formula	symmetry	case	functional	remark	result
AlB2-type VB2	-	600 K	r²SCAN	metallic, and in good metals electrons carry most of the heat; by r2SCAN, their part is 91 W/(m K) at 300 K; the lattice part leaves out scattering by electrons, so may be too high	lattice thermal conductivity 41 W/(m K); isotopically pure lattice thermal conductivity 42 W/(m K); lattice thermal conductivity in 100 nm grains 22 W/(m K); lattice thermal diffusivity 8.9 mm²/s; isochoric heat capacity 4.57 MJ/(m³ K); heat capacity weighted anharmonic linewidth percent of frequency 0.92
CuU3O10	P-1	at 300 K	r²SCAN	-	lattice thermal conductivity 4.2 W/(m K); isotopically pure lattice thermal conductivity 4.2 W/(m K); lattice thermal conductivity in 100 nm grains 3.1 W/(m K); lattice thermal diffusivity 1.9 mm²/s; isochoric heat capacity 2.27 MJ/(m³ K); heat capacity weighted anharmonic linewidth percent of frequency 2.5
hexagonal FeInO3	-	300 K	r2SCAN+U	-	lattice thermal conductivity 21 W/(m K); isotopically pure lattice thermal conductivity 21 W/(m K); lattice thermal conductivity in 100 nm grains 11 W/(m K); lattice thermal diffusivity 7.7 mm²/s; isochoric heat capacity 2.73 MJ/(m³ K); heat capacity weighted anharmonic linewidth percent of frequency 1.5
monoclinic CrBr2	#12	300 K	r2SCAN+U+rVV10	-	lattice thermal conductivity (a) 1.9 W/(m K); lattice thermal conductivity (b) 8.8 W/(m K); lattice thermal conductivity (c) 0.70 W/(m K)
Sr6N2Te3	I4/mmm	at 600 K	r2SCAN+rVV10	-	lattice thermal conductivity (a) 1.3 W/(m K); lattice thermal conductivity (b) 1.3 W/(m K); lattice thermal conductivity (c) 0.72 W/(m K)
triclinic NiGa(BO3)2	#2	600 K	r2SCAN+U	-	lattice thermal conductivity 6.5 W/(m K); isotopically pure lattice thermal conductivity 6.5 W/(m K); lattice thermal conductivity in 100 nm grains 5.3 W/(m K); lattice thermal diffusivity 1.6 mm²/s; isochoric heat capacity 4.11 MJ/(m³ K); heat capacity weighted anharmonic linewidth percent of frequency 2.6
orthorhombic Cs2BeCrS4	#70	300 K	r2SCAN+rVV10	-	lattice thermal conductivity 1.3 W/(m K); isotopically pure lattice thermal conductivity 1.3 W/(m K); lattice thermal conductivity in 100 nm grains 1.1 W/(m K); lattice thermal diffusivity 0.99 mm²/s; isochoric heat capacity 1.30 MJ/(m³ K); heat capacity weighted anharmonic linewidth percent of frequency 3.4
Gd6IrO12	R-3	at 600 K	r²SCAN	-	lattice thermal conductivity 2.5 W/(m K); isotopically pure lattice thermal conductivity 2.5 W/(m K); lattice thermal conductivity in 100 nm grains 2.0 W/(m K); lattice thermal diffusivity 0.91 mm²/s; isochoric heat capacity 2.78 MJ/(m³ K); heat capacity weighted anharmonic linewidth percent of frequency 4.7